{"compound": "SnV2PtS8", "space_group": "P2/m", "method": "r2SCAN+D3(BJ)", "bulk modulus [GPa]": 44}
{"compound": "Sr2TeBr2", "space_group": "R-3m", "method": "rev-vdW-DF2", "bulk modulus [GPa]": 18}
{"compound": "In2Sc6CN", "space_group": "P4/mmm", "method": "DFT-r2SCAN", "bulk modulus [GPa]": 108}
{"compound": "CuMn4Hf5", "space_group": "P4/mmm", "method": "DFT-r2SCAN", "remark": "doubtful", "bulk modulus [GPa]": 67}
{"compound": "ordered AlP0.625Sb0.375", "space_group": "Amm2", "method": "DFT-r2SCAN", "bulk modulus [GPa]": 74}
{"compound": "ordered MnAl0.5In0.5", "space_group": "P4/mmm", "method": "SevenNet-0 (machine-learned potential)", "bulk modulus [GPa]": 64}
{"compound": "GdAu2Mg", "space_group": "Fm-3m", "method": "PET-OMat-S (machine-learned potential)", "bulk modulus [GPa]": 75}
{"compound": "Al6Ga2Ir", "space_group": "P-62m", "method": "PET-OMat-S (machine-learned potential)", "bulk modulus [GPa]": 85}
{"compound": "AlGa3N2P2", "space_group": "Pm", "method": "PET-OMat-S (machine-learned potential)", "bulk modulus [GPa]": 103}
{"compound": "Al2V", "space_group": "I4/mmm", "method": "DFT-HSE06", "remark": "not the ground state", "bulk modulus [GPa]": 121}
{"compound": "NiPt", "space_group": "Pmmn", "method": "DFT-r2SCAN", "bulk modulus [GPa]": 232}
{"compound": "Ag8Ge", "space_group": "I4/mmm", "system": "on the lattice of Pd8Ge", "method": "DFT-r2SCAN", "bulk modulus [GPa]": 224}
{"compound": "Sn4Au2Pd", "space_group": "R-3m", "method": "SevenNet-l3i5 (machine-learned potential)", "bulk modulus [GPa]": 73}
{"compound": "Fe2WCSn", "space_group": "P4/mmm", "method": "DFT-PBEsol", "bulk modulus [GPa]": 221}
{"compound": "HfSi3Se8", "space_group": "C2/m", "method": "SevenNet-l3i5 (machine-learned potential)", "bulk modulus [GPa]": 46}
{"compound": "Ca3PbO4", "space_group": "Pm-3m", "method": "DFT-PBEsol", "bulk modulus [GPa]": 110}
{"compound": "In2Ru", "space_group": "P4/mmm", "method": "DFT-r2SCAN", "bulk modulus [GPa]": 116}
{"compound": "InAu6Ti", "space_group": "C2/m", "method": "PET-OMAD-S (machine-learned potential)", "bulk modulus [GPa]": 142}
{"compound": "SnAl5Ag12", "space_group": "P-62m", "method": "MACE-MPA-0 (machine-learned potential)", "bulk modulus [GPa]": 83}
{"compound": "TiNiSi2", "space_group": "P4/mmm", "method": "DFT-PBEsol", "bulk modulus [GPa]": 171}
{"compound": "MoWO5", "space_group": "Amm2", "method": "PET-OMat-S (machine-learned potential)", "bulk modulus [GPa]": 175}
{"compound": "HfSTe", "space_group": "F-43m", "method": "DFT-PBEsol", "bulk modulus [GPa]": 39}
{"compound": "BeHg2SSe2", "space_group": "Cmc21", "method": "PET-MAD-S 1.6 (machine-learned potential)", "bulk modulus [GPa]": 60}
{"compound": "Cd5Pd4", "space_group": "C2/m", "method": "PET-MAD-S 1.6 (machine-learned potential)", "bulk modulus [GPa]": 107}
{"compound": "Ni4AuCo3", "space_group": "Cm", "method": "EAM (force field)", "bulk modulus [GPa]": 165}
{"compound": "Co4V3Ge2Si2", "space_group": "Immm", "method": "DFT-PBEsol", "bulk modulus [GPa]": 210}
{"compound": "SnNiAu2", "space_group": "P4/mmm", "method": "DFT-r2SCAN", "bulk modulus [GPa]": 140}
{"compound": "Cu3O2", "space_group": "R-3m", "method": "MACE-MPA-0 (machine-learned potential)", "bulk modulus [GPa]": 32}
{"compound": "ordered In0.25Ga0.75N", "space_group": "Pmm2", "method": "DFT-r2SCAN", "bulk modulus [GPa]": 180}
{"compound": "RuIr2Si2", "space_group": "P-3m1", "method": "PET-OMat-S (machine-learned potential)", "bulk modulus [GPa]": 225}
{"compound": "Cr2Nb5", "space_group": "R-3m", "method": "PET-OMat-S (machine-learned potential)", "bulk modulus [GPa]": 182}
{"compound": "Ca6SnSiO2", "space_group": "P4/mmm", "method": "SG4", "bulk modulus [GPa]": 62}